When Ti2Mo3 [#166] is calculated with HSE03, the density of states within about 0.2 eV of the Fermi level is 0.841 states/eV per atom.
We ran MS2 on VNi2Ga [P4/mmm] and found that its density of states within about 0.2 eV of the Fermi level is 0.899 states/eV per atom and its mean Fermi velocity is 3.100 10⁵ m/s.
We ran vdW-DF-cx on CuHfF6 [#166] (with the lattice vectors of MnHfF6) and found that its density of states within about 0.2 eV of the Fermi level is 0.856 states/eV per atom.
When AuSn [#123] is calculated with rVV10, the density of states within about 0.2 eV of the Fermi level is 0.464 states/eV per atom and the mean Fermi velocity is 11.13 10⁵ m/s.
When Pt2Ni3Sn4 [#156] is calculated with DFT-HSE06, the density of states within about 0.2 eV of the Fermi level is 0.345 states/eV per atom.
We ran DFT-r2SCAN on LiK2F6 [P-62m] and found that its density of states within about 0.2 eV of the Fermi level is 1.736 states/eV per atom.
We ran DFT-r2SCAN on SnGe5C2 [Pmm2] and found that its density of states within about 0.2 eV of the Fermi level is 0.038 states/eV per atom.
When 1T-TiS2 [P-3m1] (+2% uniaxial strain along [0001], other dimensions held) is calculated with GFN1-xTB (tight binding) (remark: doubtful: it relaxed to a cell whose proportions differ from the given one's by over 8%), the density of states within about 0.2 eV of the Fermi level is 1.604 states/eV per atom, the mean Fermi velocity is 0.495 10⁵ m/s, the energy relative to the unstrained cell is 1.081 meV/atom and the uniaxial stress, positive in tension is 1.272 GPa.
When Sn3Sb [#122] is calculated with rMS-RPBEl, the density of states within about 0.2 eV of the Fermi level is 0.490 states/eV per atom.
When Co4NiAl3 [#99] is calculated with AM05, the density of states within about 0.2 eV of the Fermi level is 0.683 states/eV per atom, the spin polarisation near the Fermi level is -32.94 % and the largest spin moment on one atom is 1.739 μB.
We ran WC on MoTeSe [#31] and found that its density of states within about 0.2 eV of the Fermi level is 0.395 states/eV per atom.
When Ta2Nb5 [#139] (under biaxial strain of +1% in the (001) plane) is calculated with DFT-PBEsol, the density of states within about 0.2 eV of the Fermi level is 1.448 states/eV per atom, the energy relative to the unstrained cell is 2.389 meV/atom and the mean in-plane stress, positive in tension is 2.551 GPa.